* NaCd2InS4 in I-42m: G₀W₀@r²SCAN G0W0 quasiparticle lifetime of electrons 15 eV above the conduction band minimum 0.70 fs
* ordered Ba0.8Sr0.2O in I4/m: G₀W₀@r²SCAN G0W0 quasiparticle lifetime of electrons 15 eV above the conduction band minimum 1.05 fs